First-principles data

r2SCAN+rVV10 gives InNa5Se4 (P2_1/m, #11) an atomic volume of 25.7 A^3/atom. r2SCAN predicts that Ag5Ca2Zn12 (R-3m, #166) has a reflectivity (450 nm) of 67 %, a reflectivity (550 nm) of 73 %, a reflectivity (633 nm) of 78 % and a reflectivity (650 nm) of 79 %. r2SCAN gives Ce3N6Pa2Pu (C2/m, #12) a g(EF) of 0.60 per eV per atom. r2SCAN predicts that FeGa3Mg2 (Cmcm, #63) has a ρλ product along the least favorable axis of 19.0 ×10⁻¹⁶ Ω m² and a current spin polarisation P of 49 %. r2SCAN gives CCr2HfP (Cmcm, #63) a ΔEf of -0.55 eV/atom. r2SCAN predicts that Sc6CoAs2 (P-62m) has a 3d orbital population per Sc atom (occupied states) of 1.9, a mean energy of the filled scandium 3d states measured from the Fermi level of -1.71 eV, a 3d orbital population per Co atom (occupied states) of 7.9, a mean energy of the filled cobalt 3d states measured from the Fermi level of -1.94 eV, a 4s orbital population per As atom (occupied states) of 1.6 and a mean energy of the filled arsenic 4s states measured from the Fermi level of -11.56 eV. r2SCAN gives Pd2Sc3Si4 (C2/m, #12) a first-neighbor distance r(Pd–Si) of 2.38 angstrom and a first-neighbor distance r(Sc–Si) of 2.71 angstrom. r2SCAN gives La2Ag2Al (C2/m) a 3p orbital population per Al atom (occupied states) of 2.4 and a mean energy of the filled aluminum 3p states measured from the Fermi level of -1.90 eV. r2SCAN gives AuC2Cr4Ga (P-6m2, #187) a ΔEf of -0.04 eV/atom. r2SCAN gives RhSnBi (F-43m) a ΔEf of -0.20 eV/atom. r2SCAN predicts that β-W has a real permittivity ε′ at 633 nm of -3.4 and an ε″(633 nm) of 35. r2SCAN predicts that In3LaNi2 (P6/mmm, #191) has a principal EFG component Vzz at the Ni site of -2.27 ×10²¹ V/m², a ηQ(Ni) of 0.54, an absolute value of eQV_zz/h at the nickel nucleus of 8.91 MHz and a highest NQR transition frequency for Ni of 4.66 MHz. r2SCAN+rVV10 gives C3H5N7O7 (Pc, #7) a VB1–VB2 splitting of 0.00 eV. r2SCAN gives Hf2VZn (P4/mmm, #123) a ΔEf of -0.16 eV/atom. r2SCAN gives Ti5Fe4Co (P4/mmm) an atomic volume of 12.9 A^3/atom. r2SCAN+U gives Cl8KPu2Sn (P2/m, #10) a g(EF) of 0.43 per eV per atom. r2SCAN gives Ga3Nb2 (Fdd2, #43) a real permittivity ε′ at 633 nm of 5.4 and an ε″(633 nm) of 19. r2SCAN predicts that Li2Mg2PdAuGa2 (P-4m2) has a ΔEf of -0.53 eV/atom. r2SCAN+rVV10 predicts that Cl8ScSn2Tl (P-1, #2) has a 5p orbital population per Sn atom (occupied states) of 1.3, a 3p orbital population per Cl atom (occupied states) of 5.4 and a centroid of the occupied Cl 3p PDOS (E_VBM = 0) of -2.29 eV. r2SCAN gives Al4Ga3La2Mg (P-4m2, #115) a 4p orbital population per Ga atom (occupied states) of 2.4, a mean energy of the filled gallium 4p states measured from the Fermi level of -3.36 eV, a 3p orbital population per Al atom (occupied states) of 2.1 and a mean energy of the filled aluminum 3p states measured from the Fermi level of -3.42 eV. r2SCAN predicts that Ba8Pd5Ag (I-4) has a g(EF) of 0.66 per eV per atom. HSE06 predicts that MgO10P2V2 (P1, #1) has a calculated minimum direct band gap of 2.53 eV. r2SCAN predicts that CoLa2RhSi4 (Amm2, #38) has a 4d orbital population per Rh atom (occupied states) of 8.4, a mean energy of the filled rhodium 4d states measured from the Fermi level of -3.23 eV, a 3p orbital population per Si atom (occupied states) of 2.8 and a mean energy of the filled silicon 3p states measured from the Fermi level of -3.53 eV. r2SCAN+U gives FeInCrF6 (C2) a second-order elastic constant C11 of 69.5 GPa, a second-order elastic constant C12 of 49.5 GPa, a second-order elastic constant C13 of 25.1 GPa, a second-order elastic constant C22 of 65.4 GPa, a second-order elastic constant C23 of 26.8 GPa and a second-order elastic constant C33 of 39.0 GPa. HSE06 predicts that La6Se5Sn (C2/m, #12) has a calculated E_gap with SO coupling of 0.00 eV. r2SCAN gives Ag2BaMg5 (Immm, #71) a first-neighbor distance r(Mg–Ag) of 2.70 angstrom and a first-neighbor distance r(Ba–Ag) of 3.53 angstrom. r2SCAN gives RbLiSeO3·2H2O (P1, #1) a distance to the convex hull of 0.0 meV per atom, an E_coh of 3.71 eV/atom and a mass density of 2.82 g/cm3. r2SCAN+U predicts that BiCu3Ni4O12 (Im-3) has a magnetic moment on the copper atom of 0.11 μB, a magnetic moment on the nickel atom of 1.15 μB and a magnetic moment on the oxygen atom of -0.09 μB. r2SCAN gives NiRh3Sb4Sr2 (P-4m2, #115) an ε2 at 3 eV excluding the intraband (Drude) term of 5.7 and an ε2 at 5 eV excluding the intraband (Drude) term of 7.8. r2SCAN+rVV10 gives La8GeSb5 (I-4) a principal EFG component Vzz at the Ge site of 4.70 ×10²¹ V/m², a ηQ(Ge) of 0.00, an absolute value of eQV_zz/h at the germanium nucleus of 22.3 MHz and a highest NQR transition frequency for Ge of 3.71 MHz. r2SCAN gives Pd2Pt9Zn (P4/mmm, #123) a density of states at the Fermi energy including spin-orbit interaction of 1.28 per eV per atom. r2SCAN gives NiCo3Se4 (P-43m) an absolute value of eQV_zz/h at the cobalt nucleus of 65.6 MHz, a highest NQR transition frequency for Co of 14.0 MHz, a principal EFG component Vzz at the Se site of 7.52 ×10²¹ V/m² and a ηQ(Se) of 0.41.